When the formation of RhOCl(CO) and N₂ from RhCl(CO) and N₂O by gas-phase O-atom transfer is calculated with CCSD(T)//ωB97X-D3(BJ) (remark: the same calculation in ωB97M-V missed its lab check on transition metals' reaction enthalpies; a large T1 diagnostic), the reaction enthalpy at 298 K is -160.1 kJ/mol. We ran HSE06 (relaxed in HSE06) on F_i in amorphous InGaZnO₄ with a low mass density of 4.75 g/cm³ (averaged across sites, EF at the CBM, relative to half the F₂ energy) (remark: a learned potential made the glass; not checked against measurements) and found that its formation energy (charge -1) is -3.42 eV.